Calculations on CsAlP2O7 (space group P21/c) with r²SCAN+rVV10 yield a ρ of 3.83 g/cm^3, an energy above the lowest-energy combination of other phases of -24 meV atom⁻¹ and a cohesion energy of 5.62 eV atom⁻¹. Calculations on Li₆MgO₄ (space group P4₂/nmc, No. 137) (temperature: 300, bands: hse06, carriers: holes, doping: 19) with r²SCAN's bands fitted to HSE06's (with spin-orbit coupling) yield an E_g of the adopted band structure in HSE06 with spin-orbit interaction of 6.31 eV. Calculations on LiYbAlF₆ (space group P3̄1c, No. 163) with Boltzmann equation in r²SCAN yield a fraction of the phonon thermal conductivity carried by interband tunneling at 300 K (r2SCAN BTE) of 12 % and an average κ_L at 300 K (BTE, r2SCAN) of 2.71 W/mK. With r²SCAN, we obtain for KAlMo₂O₈ (potassium aluminum molybdate) (space group P3̄m1, No. 164) an ion-clamped dielectric constant (r²SCAN) of 2.95.